DFT results

r2SCAN predicts that the (110) surface of tetragonal IrRhAl$_{2}$ (space group P4/mmm) (thickness t = 8.4 Å) has a work function Φ of 5.02 eV.
r2SCAN+D4 gives a neutral Ca-site vacancy in orthorhombic CaSb$_{2}$ (space group Cmcm) (30-atom supercell, Ca-rich conditions) (remark: doubtful: it includes the strain energy of another functional's geometry) an energy of formation of 2.79 eV.
r2SCAN predicts that a Sn dopant on an Al site in ZnAl$_{2}$O$_{4}$ spinel (space group Fd$\bar{3}$m) (1/8 substitution) has a cell parameter a of 8.226 Å, an average distance from the impurity site to the 6 nearest atoms of 2.154 Å and a change in average atomic volume of 5.428 %.
PBEsol predicts that monoclinic ZrHfTiGeO$_{8}$ (space group Pm) has an enthalpy of formation of -2.89 eV atom⁻¹.